{"formula": "Zr₂VNi", "sg": "P4/mmm, tetragonal", "xc": "r²SCAN with spin–orbit coupling", "magnetocrystalline anisotropy coefficient [MJ/m³]": 0.28, "magneto-crystalline anisotropy energy E_MCA [meV per magnetic atom]": 0.12}